DFT results

TaTiMn4B2 (Amm2) / GGA-PBEsol / V/N: 10.5 A^3/atom
MgLu3Rh3Zn2 (Amm2), fixed MgY3Rh3Zn2 cell / GGA-PBEsol / density of states within about 0.2 eV of the Fermi energy: 0.509 states/eV per atom
Pd2Si (P63/mmc) / GGA-PBEsol / density of states within about 0.2 eV of the Fermi energy: 0.460 states/eV per atom
Rh2Ni (C2/m) / r2SCAN meta-GGA / density of states within about 0.2 eV of the Fermi energy: 1.187 states/eV per atom / spin polarization near the Fermi level: -10.70 % / largest local magnetic moment (spin contribution): 0.882 Bohr magnetons
Pt8SbP2 (C2/m) / GGA-PBEsol / formation energy per atom: -0.28 eV/atom
W3Mo2N5 (Cm), (001) in-plane biaxial strain of +0.5% / PET-OMat-S (machine-learned potential) / V/N: 10.3 A^3/atom
Cd4ZnSTeSe3 (C2) / r2SCAN meta-GGA / theoretical electronic band gap: 1.05 eV
BeZnSi2As4 (I-42m) / PBEsol+D3 / theoretical electronic band gap: 0.48 eV
Ba4Sb2S (I4/mmm) / HSE06 hybrid DFT / theoretical electronic band gap: 1.20 eV
AgAlSTe (I212121) / PET-OMat-S (machine-learned potential) / formation energy per atom: -0.53 eV/atom
TaRhCoCu (F-43m) / MACE-MPA-0 (machine-learned potential) / formation energy per atom: -0.23 eV/atom
Ta5Mn3 (P4/mmm) / MACE-MPA-0 (machine-learned potential) / C44: 102.2 GPa / Voigt-Reuss-Hill Poisson ratio ν_VRH: 0.332 / vL (polycrystal): 5.196 km s⁻¹ / isotropic aggregate VS: 2.608 km s⁻¹ / elastic-constant Debye temperature TD: 350.5 K